Simulation summary

When the (11̄0) surface of (C₂H₆)(CH₄)(HCl)₂(PCl₂F) (P1̄) is calculated with r2SCAN+rVV10, the E_surf is 0.09 J/m2.